r²SCAN + spin-orbit coupling gives p-type conduction in ordered Sn0.8Ge0.2Te0.8Se0.2 (R3m) (remark: The undoped crystal's own electrons and holes change the coefficient by 10 μV/K or more up to 10¹⁸ per cm³ at 300 K, up to 10¹⁹ at 600 K and up to 10²⁰ at 900 K, and the second set's often at heavier doping and lower temperature too. Those values, of which some even have their sign reversed, hang on the gap, and on giving electrons and holes the same relaxation time. r2SCAN usually makes a gap too narrow. HSE06 gives these bands a gap of 0.17 eV) a S at carrier concentration 1e+21 cm⁻³ and T = 600 K of 62 μV/K.
r²SCAN+rVV10 predicts that osmium tetraoxide (C2/c) has a main component Vzz of the EFG tensor at Os of 0.57 ×10²¹ V/m², an Os-site field-gradient asymmetry parameter of 0.04, an Os quadrupolar coupling magnitude of 11.9 MHz and a highest zero-field quadrupole resonance frequency of the Os nuclei of 5.97 MHz.
r²SCAN with HSE06 band edges gives Ba-site Pr (Pr_Ba) in BaSi(PO4)2 (C2/m) a N_unpaired (excluding 4f, q = -3) of 2.
DFT-r2SCAN gives Tl6RuO6 (R-3) a magnon stiffness constant D of 912 meV Å² and an Aex of 3.1 pJ/m.
r²SCAN + spin-orbit coupling predicts that MnFeCo2 (Imm2) has a MAE per unit volume of 0.099 MJ/m³, a magnetic anisotropy energy (MAE) of 0.0073 meV per magnetic atom, a magnetic anisotropy field HK of 0.10 T, a magnetic hardness parameter κ of 0.14 and a BH_max limit of 190 kJ/m³.
DFT-r2SCAN gives Sr2Au2Ga (C2/c) a main component Vzz of the EFG tensor at Au of 31.3 ×10²¹ V/m² and an Au-site field-gradient asymmetry parameter of 0.23.
r²SCAN + spin-orbit coupling predicts that K2LiMnAs2 (Ibam) has a m_orb(Mn) for M ∥ b of 0.025 μ_B, a m_orb(As) for M ∥ b of 0.015 μ_B, a μ_orb of Mn (spins ∥ c) of 0.018 μ_B and a μ_orb of As (spins ∥ c) of 0.015 μ_B.
r²SCAN with HSE06 band edges gives the Ti vacancy (V_Ti) in SrTiSiO5 (C2/c) (remark: further charges may be stable) a transition level ε(0/+) measured from the VBM of 2.06 eV and a transition level ε(0/+) measured down from the CBM of 2.46 eV.
r²SCAN + spin-orbit coupling predicts that electron transport in BiSb3Te6 (R-3m) (remark: The undoped crystal's own electrons and holes change the coefficient by 10 μV/K or more up to 10¹⁸ per cm³ at 300 K, up to 10¹⁹ at 600 K and up to 10²⁰ at 900 K, and the second set's often at heavier doping and lower temperature too. Those values, of which some even have their sign reversed, hang on the gap, and on giving electrons and holes the same relaxation time. r2SCAN usually makes a gap too narrow. HSE06 gives these bands a gap of 0.14 eV) has a (PF/τ)_max (900 K) of 34 ×10¹⁰ W/(m K² s).
r²SCAN with HSE06 band edges predicts that Ti on Ta's site in Li5TaO5 (C2/m) (in the growth that favours it most) has a defect formation enthalpy with the Fermi energy at midgap of -0.20 eV.
r²SCAN+rVV10 predicts that recoil-free γ-ray resonance absorption by gold-197 in AgAu2GeTe4 (I-42m) has a ΔEQ(Au) of -0.19 mm/s, a main component Vzz of the EFG tensor at Au of -1.78 ×10²¹ V/m² and an Au-site field-gradient asymmetry parameter of 0.00.
DFT-r2SCAN predicts that Ca3IrSi3 (Cmcm) has a main component Vzz of the EFG tensor at Ir of 25.7 ×10²¹ V/m², an Ir-site field-gradient asymmetry parameter of 0.54, an Ir quadrupolar coupling magnitude of 508 MHz and a highest zero-field quadrupole resonance frequency of the Ir nuclei of 266 MHz.